Computed values

As measured, Tl6SeI4 (P4/mnc) has a band gap of 1.86 eV (tetragonal, direct). Within revTPSS, Tl6SeI4 (space group P4/mnc) is found to have a calculated E_gap of 1.54 eV.